{"compound": "monoclinic sulfuric acid", "space_group": "C2/c, #15", "system": "at p = 3 GPa", "method": "DD-r2SCANH", "theoretical smallest direct gap [eV]": 11.92}
{"compound": "monoclinic PtSnZrTe6", "space_group": "Cm, #8", "method": "rVV10", "volume [Å³/atom]": 30.6}
{"compound": "rhombohedral CoRu4Mo", "space_group": "R3, #146", "system": "(0001) biaxial strain, ε = -0.8%", "method": "r2SCAN", "strain normal to the (0001) plane [%]": 0.572}
{"compound": "CsNaS2", "space_group": "Imm2", "method": "r2SCAN", "remark": "doubtful: two programs disagree under PBEsol", "hole mass (harmonic mean over directions) [m_e]": 2.126}
{"compound": "Ba2TiMn3As4O2", "space_group": "Fmmm", "method": "PBEsol", "remark": "not the ground state", "net moment [μB/atom]": 0.74}
{"compound": "trigonal Al2Hf4CF", "space_group": "P-3m1, #164", "method": "r2SCAN", "volume [Å³/atom]": 16.6}
{"compound": "hexagonal HgZnAg8Ca2", "space_group": "P-6m2, #187", "method": "r2SCAN", "remark": "without LO-TO splitting", "top optical phonon [cm-1]": 223}
{"compound": "RbScGeCl6", "space_group": "P312", "method": "PET-OMat-S (machine-learned potential)", "volume [Å³/atom]": 32.5}
{"compound": "trigonal Pt2SnSe6", "space_group": "P-3m1, #164", "system": "(0001) biaxial strain, ε = +0.5%", "method": "rVV10", "volume [Å³/atom]": 23.5}
{"compound": "rhombohedral Tl2MgCaCl6", "space_group": "R-3, #148", "method": "GAM", "hole mass (harmonic mean over directions) [m_e]": 2.336}
{"compound": "rhombohedral cadmium cyanamide", "space_group": "R-3m, #166", "method": "PET-OMat-S (machine-learned potential)", "mean lattice thermal conductivity at 300 K [W/(m K)]": 3.949, "lattice thermal conductivity across the c axis at 300 K [W/(m K)]": 3.493, "lattice thermal conductivity along the c axis at 300 K [W/(m K)]": 4.861, "mean lattice thermal conductivity at 300 K with a single isotope of each element [W/(m K)]": 3.967}
{"compound": "CdI2-type germanium(IV) sulfide", "method": "r2SCAN+D3(BJ)", "energy relative to the I-42d structure [meV/atom]": 117.8}
{"compound": "Fe2CuAl3", "space_group": "P4/mmm", "system": "+1.5% uniaxial strain along [110], other dimensions held", "method": "r2SCAN", "remark": "doubtful: the cells may be in different spin or electronic states, so their differences needn't come from the stated change", "net moment [μB/atom]": 0.59}
{"compound": "rhombohedral Cu3CoMg2", "space_group": "R-3m, #166", "method": "HISS", "theoretical band gap [eV]": 0.00}
{"compound": "rhombohedral Ge5Sn3", "space_group": "R3m, #160", "method": "r2SCAN", "energy of formation [eV/atom]": 0.05}
{"compound": "tetragonal Ag2Y3La", "space_group": "P4/mmm, #123", "method": "SG4", "volume [Å³/atom]": 26.5}
{"compound": "tetragonal CdNi5", "space_group": "P4/mmm, #123", "method": "PET-OMat-S (machine-learned potential)", "volume [Å³/atom]": 12.2}
{"compound": "tetragonal Pd2Fe2Cr", "space_group": "I4/mmm, #139", "system": "at p = 1.5 GPa", "method": "r2SCAN", "remark": "doubtful", "density of states within about 0.2 eV of the Fermi level [states/eV per atom]": 0.620, "spin polarisation near the Fermi level [%]": -38.19, "largest spin moment on one atom [μB]": 3.192}
{"compound": "Al2P2SeS5", "space_group": "Cm", "method": "r2SCAN+D3(BJ)", "volume [Å³/atom]": 23.0}
{"compound": "trigonal NaKTeCl6", "space_group": "P312, #149", "method": "DD-r2SCANH", "theoretical band gap [eV]": 5.28}
{"compound": "SrCaSeTe", "space_group": "R3m", "method": "PBEsol", "lowest optical phonon at the zone centre (negative if imaginary) [cm⁻¹]": 98.78}
{"compound": "orthorhombic AgGeNO", "space_group": "Pmmn, #59", "method": "PBEsol", "elastic Debye temperature [K]": 379.2}
{"compound": "B2 CoTi", "system": "(110) biaxial strain, ε = +3%", "method": "r2SCAN", "density of states within about 0.2 eV of the Fermi level [states/eV per atom]": 0.593, "mean Fermi velocity [10⁵ m/s]": 4.093, "spin polarisation near the Fermi level [%]": 65.24, "largest spin moment on one atom [μB]": 1.453, "energy relative to the unstrained cell [meV/atom]": 21.36, "mean in-plane stress, positive in tension [GPa]": 8.090}
{"compound": "Na2TaNb5O16", "space_group": "P1", "method": "LDA", "theoretical smallest direct gap [eV]": 2.936}